Crystal  Case  Method  Remark  Result
α-cristobalite SiO2(101) with 4.9 single silanols per nm²  reaction O-H* + SiH3(NSi2H6) → O-SiH3* + disilazane (first ligand exchange), 1.63 nm² cell  transition-state theory on r²SCAN+rVV10  this method missed its lab check on barriers  log10 k (s⁻¹) for barrier crossing from the adsorbed state, 300 °C 4.2; log10 k (s⁻¹) for barrier crossing from the adsorbed state, 400 °C 5.2
clean 2×1-reconstructed Si(001) surface with one Ge impurity just beneath the reaction site  reaction Si2H6(g) → Si2H5* + H* (dissociative adsorption) at the two atoms of one dimer (bare Si and bare Si), 2.36 nm² cell  transition-state theory on r²SCAN+rVV10  this method missed its lab check on barriers  log10 k (s⁻¹) for barrier crossing from the adsorbed state, 800 °C 10.9; log10 k (s⁻¹) for barrier crossing from the adsorbed state, 1000 °C 11.0
H-terminated Si(110)  reaction Si3H8(g) + H* → SiH3* + Si2H6(g) (exchange with a surface group; the molecule's Si atom gives one of its own H atoms to the leaving group, and takes the surface's) at a surface Si atom, 1.25 nm² cell  transition-state theory on ωB97M-V//r²SCAN+rVV10  not checked against measurements  log10 k (s⁻¹) for barrier crossing from the adsorbed state, 800 °C 4.0; log10 k (s⁻¹) for barrier crossing from the adsorbed state, 1000 °C 5.3